Q: What does EAM (force field) give for TaAgAl in Imma, No. 74?
A: The lowest zone-center optical phonon frequency (negative if imaginary) is -68.21 cm^-1.

Task: estimate the AM05 result for MnPd2Pb in Fm-3m (+2.4% biaxial strain in the (001) plane).
Answer: lowest zone-center optical phonon frequency (negative if imaginary) 88.16 cm^-1

Task: estimate the PBEsol result for Co4Cu5 in I4/mmm.
Answer: lowest zone-center optical phonon frequency (negative if imaginary) 159.2 cm^-1

Q: What does PBEsol give for zincblende Si₀.₅Ge₀.₅ (ε_biax = -1.2% in the (110) plane)?
A: The lowest zone-center optical phonon frequency (negative if imaginary) is 410.6 cm^-1, the isotropic average of the lattice thermal conductivity tensor at 300 K is 110.6 W/m·K and the orientation-averaged phonon thermal conductivity at 300 K for isotopically pure material is 148.7 W/m·K.

Q: What does MACE-MPA-0 (machine-learned potential) give for FeAuF₆ in R-3, No. 148 (ε_biax = +1.6% in the (10-10) plane)?
A: The lowest zone-center optical phonon frequency (negative if imaginary) is 40.80 cm^-1.

Q: What does PBEsol give for CrAu₅ in P4/mmm, No. 123 (remark: not the ground state)?
A: The lowest zone-center optical phonon frequency (negative if imaginary) is 47.42 cm^-1.

Q: What does PBEsol give for HfSiGe₂O₈ in Cmm2, No. 35?
A: The lowest zone-center optical phonon frequency (negative if imaginary) is 76.02 cm^-1, the ε∞ (isotropic average) is 4.470, the isotropic average of the lattice thermal conductivity tensor at 300 K is 11.11 W/m·K, the orientation-averaged phonon thermal conductivity at 300 K for isotopically pure material is 11.25 W/m·K and the long-wavelength refractive index n∞ averaged over polarisation directions is 2.114.

Q: What does PET-OMat-S (machine-learned potential) give for InSc₂N₃ in I-4m2, No. 119?
A: The lowest zone-center optical phonon frequency (negative if imaginary) is 124.3 cm^-1, the isotropic average of the lattice thermal conductivity tensor at 300 K is 42.01 W/m·K, the lattice contribution to the thermal conductivity normal to the c axis at 300 K is 52.15 W/m·K and the orientation-averaged phonon thermal conductivity at 300 K for isotopically pure material is 42.12 W/m·K.

Task: estimate the LDA result for BiSbAs₂ in R3m, No. 160 (-0.5% uniaxial strain parallel to [1-100]).
Answer: lowest zone-center optical phonon frequency (negative if imaginary) 50.85 cm^-1

Q: What does PBEsol give for Ru₂Al₃ in I4/mmm, No. 139 (-1% uniaxial strain parallel to [100])?
A: The lowest zone-center optical phonon frequency (negative if imaginary) is 145.5 cm^-1.

Q: What does PBEsol give for BeHgS₂ in Cm, No. 8 (ε_biax = +1.5% in the (001) plane)?
A: The lowest zone-center optical phonon frequency (negative if imaginary) is 26.31 cm^-1.

Task: estimate the PBEsol result for CaCu2SiS4 in I-42m.
Answer: lowest zone-center optical phonon frequency (negative if imaginary) 57.30 cm^-1, ε∞ (isotropic average) 7.068, long-wavelength refractive index n∞ averaged over polarisation directions 2.659 and ne − no -0.103

Q: What does PET-OMat-S (machine-learned potential) give for V₃Cr in P4/mmm, No. 123?
A: The lowest zone-center optical phonon frequency (negative if imaginary) is 142.7 cm^-1.

Q: What does PBEsol give for Co₂CuAl₅ in Pm, No. 6?
A: The lowest zone-center optical phonon frequency (negative if imaginary) is 100.4 cm^-1, the EPC constant λ is 0.230 and the electronic mean free path at T = 300 K is 9.408 nm.

Task: estimate the HSE12s result for HfTaNiSi₃ in Amm2, No. 38.
Answer: lowest zone-center optical phonon frequency (negative if imaginary) 119.7 cm^-1

Q: What does MACE-MPA-0 (machine-learned potential) give for In2AlGaSe4 in C2?
A: The lowest zone-center optical phonon frequency (negative if imaginary) is 30.17 cm^-1.

Q: What does r2SCAN give for zircon-type scandium vanadate in I4₁/amd, No. 141?
A: The lowest zone-center optical phonon frequency (negative if imaginary) is 104.1 cm^-1.

Q: What does MACE-MPA-0 (machine-learned potential) give for ordered PtIn₀.₅Ga₀.₅ in P4/mmm, No. 123?
A: The lowest zone-center optical phonon frequency (negative if imaginary) is 30.29 cm^-1.

Task: estimate the r2SCAN result for TiPdNiGa in F-43m.
Answer: lowest zone-center optical phonon frequency (negative if imaginary) 87.45 cm^-1

Q: What does PET-OMat-S (machine-learned potential) give for In₄Ga₃AlAs₈ in P-4m2, No. 115?
A: The lowest zone-center optical phonon frequency (negative if imaginary) is 33.49 cm^-1, the isotropic average of the lattice thermal conductivity tensor at 300 K is 13.71 W/m·K, the lattice contribution to the thermal conductivity normal to the c axis at 300 K is 15.27 W/m·K, the c-axis lattice thermal conductivity at 300 K is 10.59 W/m·K and the orientation-averaged phonon thermal conductivity at 300 K for isotopically pure material is 13.76 W/m·K.

Q: What does PBEsol give for HgP2 in Pna21?
A: The lowest zone-center optical phonon frequency (negative if imaginary) is 41.73 cm^-1, the ε∞ (isotropic average) is 13.23 and the long-wavelength refractive index n∞ averaged over polarisation directions is 3.637.

Task: estimate the PET-MAD-S 1.6 (machine-learned potential) result for In2GaAlSb3As in P1 (+2% biaxial strain in the (001) plane, other dimensions held).
Answer: lowest zone-center optical phonon frequency (negative if imaginary) 55.36 cm^-1

Q: What does r2SCAN give for In₂Ti₂O₇ in C2/m, No. 12 (ε_biax = -3% in the (001) plane)?
A: The lowest zone-center optical phonon frequency (negative if imaginary) is 87.91 cm^-1.

Task: estimate the PBEsol result for In₃Al₂N₃P₂ in R3m, No. 160 (lattice fixed to that of Ga₃Al₂N₃P₂).
Answer: lowest zone-center optical phonon frequency (negative if imaginary) -38.63 cm^-1